Simulation summary

Crystal & Case & Method & Remark & Result \\
\hline
OH-terminated amorphous SiO2 (4.1 OH nm⁻²) & reaction OH* + EtSH → SEt* + H2O (EtSH = ethanethiol), lateral cell area: 1.45 nm² & HSE06-D3(BJ)//r2SCAN+rVV10 & r2SCAN+rVV10 missed its lab check on barriers; one patch of a glass that a learned potential made; the slab has a lower form & activation energy from the adsorbed state 1.76 eV; ΔE_TS (vs. separated reactants) 0.86 eV \\
Si(100)-(2×1):H with one H on each dimer atom & etch step H2O2(g) → H2O (near the surface, with no covalent bond to it) + O (on its neighbour Si and a further Si), with the surface's Si-Si parted (the first reaction of H2O2 near the Si-Si back bond of (*Si)2(*SiH)SiH), lateral cell area of 1.18 nm² & r2SCAN+rVV10 & this method missed its lab check on barriers; another bond may react more easily & activation barrier relative to the adsorbed state 0.73 eV; apparent activation barrier relative to the separated reactants 0.42 eV; reverse barrier 5.39 eV; overall barrier (largest rise from any state to a later one) 0.73 eV \\
bare beta-Ga2O3(010) & ligand transfer O* + BBr3 → O-BBr2* + Br*, which hands Br to a top Ga atom (originally bonded to 3 O), lateral cell area of 1.37 nm² & r2SCAN+rVV10 & not checked against measurements; no saddle was found; the barrier from the intact adsorbed state is unknown; the surface is metastable, as it has a lower form & activation barrier from the start of the path 0.00 eV \\
bare W(110) surface & reaction AlMe2(OiPr) → AlC4H10O* + CH3* (AlMe2(OiPr) = isopropoxodimethylaluminium), lateral cell area: 1.13 nm² & RPBE//r2SCAN+rVV10 & r2SCAN+rVV10 missed its lab check on barriers; an unconfirmed saddle & activation energy from the adsorbed state 0.05 eV; ΔE_TS (vs. separated reactants) -1.00 eV \\
bare Cu(111) surface & reaction benzotriazole → C6H5N3* (with its ring open), lateral cell area: 0.88 nm² & r2SCAN+rVV10 & this method missed its lab check on barriers & activation energy from the adsorbed state 1.10 eV; ΔE_TS (vs. separated reactants) -0.01 eV \\
bare C-type (bixbyite) In2O3(111) & etch step CH3F(g) → CH3 (on 1 O) + F (on 2 In) (CH3F breaking its C-F bond), periodic slab with a lateral area of 1.78 nm² & HSE06-D3(BJ)//r2SCAN+rVV10 & not checked against measurements & activation barrier relative to the adsorbed reactants 1.89 eV; transition state energy E_TS referenced to the free reactants 1.32 eV; reverse barrier 3.36 eV \\
OH-terminated amorphous Al2O3 (7.2 OH nm⁻²) & reaction C2H5O* + H* → EtOH at a full inhibitor layer of ethanol (bound by EtOH + OH* → C2H5O* + H2O; 5.4 per nm²), lateral cell area: 1.11 nm² & HSE06-D3(BJ)//r2SCAN+rVV10 & r2SCAN+rVV10 missed its lab check on layers' densities and losses; one patch of a glass that a learned potential made; the slab has a lower form & energy barrier 0.34 eV; ΔE_r (products adsorbed on the surface) 0.13 eV; reaction energy to the separated products 0.94 eV; energy of desorption of the volatile product 0.81 eV \\
H/Ge(001)-(2×1), H-covered everywhere but the reaction site & reaction SiH4(g) → SiH3* + H* (dissociative adsorption) at the two atoms of one dimer (bare Ge and bare Ge), 2.56 nm² slab cell & HSE06-D3(BJ)//r2SCAN+rVV10 & r2SCAN+rVV10 missed its lab check on barriers & activation barrier relative to the adsorbed state 0.62 eV; relative energy of the transition state (zero = separated reactants) 0.17 eV; reverse barrier 1.96 eV; overall energy barrier (largest rise from any state to a later one) 0.62 eV \\